{"compound": "pristine (100) facet of Cu", "system": "ordered monolayer of the phosphonic acid C8H19O3P (R-PO(OH)2 → RPO3* + H2, R = octyl), 4.51 molecules/nm², 2 per cell", "method": "rev-vdW-DF2", "count of tail torsion angles in the gauche state [per cell]": 0, "average number of bonds to the surface [per molecule]": 4, "average O–Cu bond length (molecule–surface) [angstrom]": 1.97}
{"compound": "bare α-Al2O3(0001) slab", "system": "ordered monolayer of the thiol C6H5F9S (R-SH → RS* + H*, R = 1H,1H,2H,2H-perfluorohexyl, H* on a surface anion), 2.04 molecules/nm², 2 per cell", "method": "rev-vdW-DF2", "count of tail torsion angles in the gauche state [per cell]": 2, "average number of bonds to the surface [per molecule]": 2, "average F–Al bond length (molecule–surface) [angstrom]": 1.98, "average S–Al bond length (molecule–surface) [angstrom]": 2.24}